When Na2CaSnBr6 (space group R3) is calculated with DFT-r2SCAN, the lattice parameter a is 7.407 Å and the lattice parameter c is 20.06 Å.